DFT results

When Sc$_{2}$TcAl in Fm$\bar{3}$m, No. 225 is calculated with anisotropic Eliashberg theory in PBEsol, the T$_{c}$ (aniso. Eliashberg) is 0.0 K.
We ran anisotropic Eliashberg theory in PBEsol on Ra$_{2}$PtAu in Amm2, No. 38 and found that its T$_{c}$ (aniso. Eliashberg) is 0.0 K.
When SrMo2N2 in P-3m1 is calculated with anisotropic Eliashberg theory in PBEsol, the T$_{c}$ (aniso. Eliashberg) is 0.3 K.
We ran anisotropic Eliashberg theory in PBEsol on CaPtP in P63/mmc and found that its T$_{c}$ (aniso. Eliashberg) is 2.9 K.
When PdIn in Pm-3m is calculated with anisotropic Eliashberg theory in PBEsol, the T$_{c}$ (aniso. Eliashberg) is 1.1 K. Experimentally, it has a superconducting temperature of 0.7 K (B2).
We ran anisotropic Eliashberg theory in PBEsol on PtGaGe in F$\bar{4}$3m, No. 216 and found that its T$_{c}$ (aniso. Eliashberg) is 1.4 K.
When Mg$_{2}$Pt in I4/mcm, No. 140 is calculated with anisotropic Eliashberg theory in PBEsol, the T$_{c}$ (aniso. Eliashberg) is 0.0 K.
We ran anisotropic Eliashberg theory in PBEsol on LaRhP in P6$_{3}$/mmc, No. 194 and found that its T$_{c}$ (aniso. Eliashberg) is 14.2 K. Measurements on LaRhP (I41md) find a superconducting temperature of 2.5 K.
We ran anisotropic Eliashberg theory in PBEsol on Pt$_{7}$Ag in Fm$\bar{3}$m, No. 225 and found that its T$_{c}$ (aniso. Eliashberg) is 0.3 K.
We ran anisotropic Eliashberg theory in PBEsol on Pb$_{3}$InTe$_{4}$ in Pm$\bar{3}$m, No. 221 and found that its T$_{c}$ (aniso. Eliashberg) is 6.2 K.
When CaIrSi$_{2}$ in Cmcm, No. 63 is calculated with anisotropic Eliashberg theory in PBEsol, the T$_{c}$ (aniso. Eliashberg) is 3.1 K.
When HgPb$_{2}$ in I4/mmm, No. 139 is calculated with anisotropic Eliashberg theory in PBEsol, the T$_{c}$ (aniso. Eliashberg) is 3.4 K.
When PdAu$_{2}$ in Immm, No. 71 is calculated with anisotropic Eliashberg theory in PBEsol, the T$_{c}$ (aniso. Eliashberg) is 0.0 K.
When MoPt in Pmma, No. 51 is calculated with anisotropic Eliashberg theory in PBEsol, the T$_{c}$ (aniso. Eliashberg) is 1.8 K.
When Mo2TcB2 in P4/mbm is calculated with anisotropic Eliashberg theory in PBEsol, the T$_{c}$ (aniso. Eliashberg) is 13.6 K.
When Li4Pb7 in Immm is calculated with anisotropic Eliashberg theory in PBEsol, the T$_{c}$ (aniso. Eliashberg) is 1.9 K.